Simulation summary

Q: What does r²SCAN+rVV10 shifted to the HSE06 gap give for ZnRu(NH₃)₄(NO)(OH)Cl₄ (Cmc2₁, orthorhombic)?
A: The threshold energy for direct absorption of 1 per micrometer is 4.37 eV, the computed absorption onset relative to the band gap is 0.01 eV, the threshold energy for direct absorption of 10 per micrometer is 4.78 eV, the α_direct at λ = 589 nm is 0.00 per μm and the maximum theoretical PV efficiency for a 0.5-micrometer-thick absorber (direct absorption only) is 0.0 %.

Task: estimate the r²SCAN+rVV10 shifted to the HSE06 gap result for Ge₃SCl₄ (Cc, monoclinic).
Answer: threshold energy for direct absorption of 1 per micrometer 3.66 eV, computed absorption onset relative to the band gap 0.08 eV, threshold energy for direct absorption of 10 per micrometer 3.72 eV, α_direct at λ = 589 nm 0.00 per μm and maximum theoretical PV efficiency for a 0.5-micrometer-thick absorber (direct absorption only) 0.7 %